DFT results

Compound	Space group	System	Method	Remark	Result
substrate-free HfO$_{2}$ film with a thickness of 8 cation layers, cut parallel to the (011) plane of the polar Pca21 crystal	-	polar axis c, with 2 H2O taken up on each face per 37 Å² cell	LDA on r2SCAN+rVV10 geometries	the same calculation in r2SCAN+rVV10 missed its lab check; includes the effect of the field from its faces' net charge; the bare film is only metastable	reaction energy per H$_{2}$O taken up by the bare film (negative if exothermic) -1.996 eV
the reaction MoOCl4(g) + 4/3 Al(CH3)3(g) → Mo(s) + 4/3 AlCl3(g) + CO(g) + 3/2 H2(g) + 3 CH3(g)	-	-	RPBE//rev-vdW-DF2	this method missed its lab check, putting depositions too far uphill	ZPE-uncorrected reaction energy (electronic energies only) 3.85 eV; thermodynamic driving force as ΔG of reaction at 200 °C, each gas at 1 bar 0.51 eV; thermodynamic driving force as ΔG of reaction at 300 °C, each gas at 1 bar -0.07 eV; thermodynamic driving force as ΔG of reaction at 400 °C, each gas at 1 bar -0.65 eV
defective BaZrO$_{3}$ (perovskite, 8 f.u. cell, 1 Ba vacancy + 1 O vacancy)	-	lowest arrangement found, stress-free, space group Amm2, pseudocubic axes a ≤ b ≤ c	r2SCAN+rVV10	this method missed its lab check	wavenumber of the soft transverse optical phonon polarised along a 202 1/cm; frequency of the soft mode polarized along b 202 1/cm; soft-mode frequency (E ∥ c) 100 1/cm; fraction of the a-axis ionic permittivity due to the soft mode 0.16; relative weight of the soft mode in the phonon part of the permittivity (E ∥ b) 0.16; soft-mode fraction of the ionic dielectric constant along c 0.21
reconstructed OH-terminated amorphous InGaZnO$_{4}$	-	recoil ejection of OH from the surface, kick along the outward normal to the group OH as a whole, which has 2 O-Zn bonds to the surface and whose O lies 0.61 Å below the highest atom, 1.16 nm² cell at 0 K	r2SCAN molecular dynamics	not checked against measurements; a learned potential made the glass	residual outward E$_{trans}$ of escaped OH (est., E$_{recoil}$ = 5.342 eV) 0.15 eV; residual outward E$_{trans}$ of escaped OH (est., E$_{recoil}$ = 7.161 eV) 2.08 eV
α-cristobalite SiO$_{2}$(101) with a single-silanol density of 4.9 nm⁻²	-	band of the antisymmetric Si-O stretch of O bonded to two Si (one mode per cell) at the reacting site before the step O-SiMe3* + Al2Me6 → O-Al2Me5* + SiMe4 (earlier: SiMe3(NMe2) binds at O-H and loses NMe2 as HNMe2), 1.6 nm² cell	rev-vdW-DF2	not checked against measurements	IR band intensity per simulation cell (electric field along the surface normal) 350 km/mol
cubic Al	Fm$\bar{3}$m, no. 225	foreign In atom on the (111) crystal face, unreconstructed, with the B step (close-packed, with a triangular microfacet), on the vicinal (332) surface with terraces 13.1 Å wide, one In per 8.5 Å of step, with In in place of a step-edge Al atom	PBEsol	converged only to about 0.04 eV	work function change relative to the clean surface -0.08 eV
ZrSSe (S-Zr-Se from the bottom) on ZrS$_{2}$ bilayer midway between AbC AbC and AbC BcA stacking	-	sites lettered from the bottom, anions in capitals, strained to a common lattice	LDA	not checked against measurements	E$_{rel}$ (reference: AbC AbC stacking) 31.98 meV per unit cell; interlayer spacing d (between the facing atomic planes) 2.937 angstrom; ΔV (top vacuum − bottom vacuum) -41.8 mV
wurtzite GaN	P6$_{3}$mc, no. 186	B substituting for Ga paired with Mn substituting for Ga, charge -1, C1 symmetry, local vibrational mode: the highest of 7, mainly a stretch of N-B	r²SCAN	-	KE(defect B)/KE(mode) 0.52; squared amplitude of the normalised mass-weighted eigenvector on one N atom at a distance of 1.58 Å from the defect B 0.19; squared amplitude of the normalised mass-weighted eigenvector on one N atom at a distance of 1.71 Å from the defect B 0.06; squared amplitude of the normalised mass-weighted eigenvector on one N atom at a distance of 1.66 Å from the defect B 0.05; squared amplitude of the normalised mass-weighted eigenvector on one N atom at a distance of 1.69 Å from the defect B 0.05; inclination to the c axis of the motion of the boron atom in the defect 72 deg